First-principles data

compound	system	theory	remark	result
Ni lattice-matched in-plane to an Cu(110) substrate	-	rev-vdW-DF2	the same calculation in r2SCAN+rVV10 missed its lab check on wetting	incremental formation energy per atom of layer 1 vs. unstrained bulk metal (negative values indicate wetting) 0.49 eV; ΔE per atom for adding monolayer 2 from unstrained bulk metal -0.01 eV; ΔE per atom for adding monolayer 3 from unstrained bulk metal 0.05 eV; surface energy change Δγ at 1 ML, with the film metal referenced to its bulk 0.86 J m-2; energy per atom for the first ML to go subsurface, under the outermost substrate layer -0.35 eV
isolated system of one neutral phosphorus atom and one neutral iron atom	energies in the center-of-mass system, classical scattering by the repulsive branch of the lowest state identified	scalar-relativistic LDA	not checked against measurements	momentum transfer cross-section σ_mt at a collision energy of 100 eV 2.82 Å²; momentum transfer cross-section σ_mt at a collision energy of 300 eV 1.75 Å²; momentum transfer cross-section σ_mt at a collision energy of 1000 eV 0.869 Å²; momentum transfer cross-section σ_mt at a collision energy of 3000 eV 0.401 Å²